First-principles data

r2SCAN gives trigonal CoPd₂Te₂ in P321, #150 (no spin) a calculated E_gap of 0.00 eV.
B3LYP predicts that triclinic CsGeH₃N₂O₃Rb₄ in P1̄, #2 has a calculated E_gap of 3.21 eV.
r2SCAN gives orthorhombic Ce₂CrN₃ in Immm, #71 a calculated E_gap of 0.00 eV.
HSE06 predicts that Cs4SiTe4 in P-43n has a calculated E_gap of 2.73 eV.